Simulation summary

1. Ni5 cluster on Ru(0001), no reaction with the surface: r²SCAN+rVV10 (remark: this method missed its lab check; the program warned about an electronic state) energy of the heaped or upright form less the flat-lying form 1.27 eV
2. 5-atom Ta cluster on the clean buckled-dimer Si(100)-p(2×2) surface, no reaction with the surface: PBEsol (remark: the same calculation in r2SCAN+rVV10 missed its lab check; an atom lies within the surface; a larger cell may hold a lower, longer shape; rests on an intact structure that is metastable against reacting with the surface; the flat form isn't level) energy of the heaped or upright form less the flat-lying form -0.52 eV
3. Pt_4 on TiN(111):NH, with NH in all sites of the next N layer, no reaction with the surface: RPBE (remark: the same calculation in r2SCAN+rVV10 missed its lab check; rests on an intact structure that is metastable against reacting with the surface; an idealized termination) energy of the heaped or upright form less the flat-lying form 0.19 eV
4. adsorbed nickel cluster of 2 atoms on single-layer MoSe2, no reaction with the surface: HSE06+D3(BJ)//r²SCAN+rVV10 (remark: the same calculation in r2SCAN+rVV10 missed its lab check; rests on an intact structure that is metastable against reacting with the surface) energy of the heaped or upright form less the flat-lying form 0.32 eV